We ran r²SCAN on a (100) slab of CuBe (Pm-3m, No. 221) (relaxed 1×1 slab, t = 16.0 Å, layer spacing d = 1.34 Å at the cut, as-cleaved Cu/Be surfaces, uppermost Be on the Be surface) and found that its outward relaxation relative to the bulk-terminated position is -0.20 Å, its lateral atomic relaxation from the bulk-truncated position is 0.00 Å, its QTAIM atomic charge is 1.40 e and its d_min(Be-Cu) is 2.198 Å.
When Al(CH3)2Cl on CH3O-covered, Al-terminated Al3Ta(110) (CH3O coverage 8.6 nm⁻²) (supercell area of 1.4 nm²) is calculated with RPBE//rev-vdW-DF2 (remark: the same calculation in rev-vdW-DF2 missed its lab check on clean surfaces; an adsorbed state may be short-lived; the layer has a lower arrangement that the search missed), the energy of adsorption (negative = exothermic) is 0.22 eV.
We ran r²SCAN+rVV10 on an O atom (in C5HCuF6O2; bonded to C and Cu; one of 2 alike) of the adsorbed product of the step O-H* + Cu(hfac)2 → O-Cu(hfac)* + Hhfac on OH-terminated α-cristobalite SiO2(101) bearing 4.9 single Si–OH groups per square nanometer (adsorbate coverage of 0.61 per nm²) (remark: the product may have lower forms) and found that its oxygen–carbon bond length is 1.26 Å, its oxygen–copper bond length is 1.87 Å and its height relative to the topmost heavy atom of the surface before adsorption is 2.4 Å.
We ran HSE on the point defect In_Hf in hafnia (Pca21, No. 29) (charge -2, spin 1/2, about C1 symmetry, nucleus: O with 2 Hf at 1.97 to 2.06 Å and 1 In at 2.29 Å, 2.29 Å from the atom with the most spin) (remark: this charge is never the stable one; the electron may be partly the host's own) and found that its p contribution to the site's PAW-sphere spin magnetisation is 0.026 electrons.
When CHOH adsorbed on the Ir(211) surface with 1.6 preadsorbed Cp ligands per nm² (supercell area of 1.82 nm²) is calculated with RPBE//rev-vdW-DF2 (remark: the same calculation in rev-vdW-DF2 missed its lab check on clean surfaces; the clean surface's cell may differ in width), the adsorption energy penalty vs. the clean surface (positive = weaker binding) is 0.03 eV.
When the gas-phase protolysis Ti(CH3)2Cp2 + HI → Ti(CH3)2CpI + CpH is calculated with r²SCAN-D4//ωB97X-D3(BJ) (remark: the same calculation in ωB97M-V missed its lab check on activation energies), the enthalpy of the singlet transition state for step 1 of 2 relative to the separated reactants at 298 K is 71.5 kJ mol⁻¹.
When a surface O atom (bonded to H and Zr, and to In of the adsorbate; accepting an H bond from O; 0.3 Å below the adsorbate-free surface's top heavy atom) beside the adsorbed product of the step O-H* + InMe3 → O-InMe2* + CH4 on hydroxylated monoclinic ZrO2(-111), with 2.3 terminal OH, 2.3 bridging OH and 2.3 H2O per nm² (coverage 0.75 per nm²) is calculated with HSE06 ΔSCF on r²SCAN+rVV10 geometries (remark: its lab check passed, but had no case like this; the product may have lower forms), the O 1s core-level binding energy (CLBE, from the surface's pre-adsorption vacuum level, aligned to one measured peak) is 536.29 eV and the O 1s CLS relative to the substrate component is 1.79 eV.
We ran harmonic transition-state theory on rev-vdW-DF2 on the reaction SiI3OCH3* → SiI2OCH3* + I* on Si-terminated HfSi(210) (axes b < c < a) (remark: this method missed its lab check on barriers; it probably has a faster way to split) and found that its log₁₀(k_−1/s⁻¹), reverse step, per site with θ = 1 for each reacting adsorbate, T = 300 °C is 4.9 and its log10 of the probability of reaction per surface impingement from the gas at 300 °C is 0.0.
We ran r²SCAN+rVV10 on a slab of Pca2_1 Hf0.5Zr0.5O2(111) in contact on both sides with the (111) surface of short-circuited iridium electrodes (6 cation planes thick, ordered alloy, fcc Ir strained to fit the film, abrupt single-domain model, polarization counted from cubic fluorite, with 1 O removed for each outermost cation at its top interface, polarized toward the top interface) (remark: not checked against measurements; includes any change in the interface's reconstruction) and found that its formation energy of the O-deficient interface from the stoichiometric one, referenced to O2 at 0 K without correction is 3.81 eV per O removed.
We ran transition-state theory on r²SCAN+rVV10 on an isolated Fe adatom at the A step of stepped Cu(111) (square microfacet) (remark: this method missed its lab check on barriers) and found that its step-edge diffusion hop rate per path along the lower side of the step at 25 °C is 6.2e+07 s⁻¹, its step-edge diffusion hop rate per path along the lower side of the step at 100 °C is 5.4e+08 s⁻¹, its step-edge diffusion hop rate per path along the lower side of the step at 250 °C is 6.4e+09 s⁻¹ and its step-edge diffusion hop rate per path along the lower side of the step at 400 °C is 2.5e+10 s⁻¹.
When an O atom (bonded to 1 Ga and 2 Zn at 1.79 to 1.96 Å) in amorphous In-Ga-Zn-O (In:Ga:Zn = 1:3:6) (pristine, quenched model 5) is calculated with r²SCAN with semicore states (remark: such values missed their lab check; a learned potential made the glass), the ¹⁷O quadrupole coupling constant (C_Q) is 4.98 MHz.
When the reaction SiBrI3* → SiBrI2* + I* on Si-terminated ZrSi2(021) (axes c < a < b) is calculated with r²SCAN+rVV10//rev-vdW-DF2 (remark: the same calculation in rev-vdW-DF2 missed its lab check; an adsorbed state has a lower form, perhaps behind a barrier; no saddle, as the path falls straight to the products; the top lies below the separated reactants or products), the peak energy of the proposed reaction pathway with respect to the adsorbed reactant is -0.12 eV.
We ran r²SCAN on Si_i migration in Ta4N3 (I4/mmm, No. 139) (NaCl-derived structure with ordered structural vacancies) and found that its Bader charge on Si in the most stable configuration is -0.91 e, its magnetic moment of Si in the lowest-energy state is 0 μB, its ΔV_rel (ground state) is 13.8 Å3, its d_min(Si-Ta) in the lowest-energy configuration is 2.34 Å and its d_min(Si-N) in the lowest-energy configuration is 3.03 Å.
When a V_O-La_Al pair in alpha-aluminum oxide (charge -1, spin 1/2, about C1 symmetry, nucleus: O with 4 Al at 1.86 to 2.06 Å, 2.9 Å from the atom with the most spin) is calculated with PBEsol on HSE06 geometries, the ¹⁷O isotropic hyperfine coupling constant is -24.4 MHz, the anisotropic part b of the ¹⁷O hyperfine interaction (A∥ = a_iso + 2b) is -2.65 MHz, the ¹⁷O quadrupole coupling constant is 2.57 MHz and the Voronoi atomic spin population ρ is 0.024 electrons.
When the recoil ejection of H from the surface of Si0.5Ge0.5(100)-(2×1), with one H on each dimer atom, then modified (added O: 19.6 per nm²) (kick along the outward normal to the H atom, which has 1 H-O bond to the surface and lies 0.63 Å below the highest atom, 1.22 nm² cell at 0 K) is calculated with r²SCAN molecular dynamics (remark: not checked against measurements; from the kinematics of one elastic head-on hit from behind, so not a sputtering threshold), the lowest helium ion kinetic energy that can impart the threshold recoil is 8.59 eV, the lowest neon ion kinetic energy that can impart the threshold recoil is 30.5 eV, the lowest argon ion kinetic energy that can impart the threshold recoil is 57.5 eV, the lowest krypton ion kinetic energy that can impart the threshold recoil is 118 eV, the lowest xenon ion kinetic energy that can impart the threshold recoil is 183 eV and the electron energy at which the maximum energy transfer T_max equals the threshold recoil energy is 2.53 keV.
When a Br atom (bonded to Si of the surface) of reacted HBr (split into Br (on Si) and H (on Si)) on bare Si(111), with adatoms and rest atoms (2×2) (coverage 0.65 per nm²) is calculated with r²SCAN ΔSCF on r²SCAN+rVV10 geometries (remark: its lab check passed, but had no case like this; the real surface's full reconstruction is left out; other products may be lower), the Br 3d5/2 core-level binding energy (CLBE, from the surface's pre-adsorption vacuum level, aligned to one measured peak) is 73.90 eV.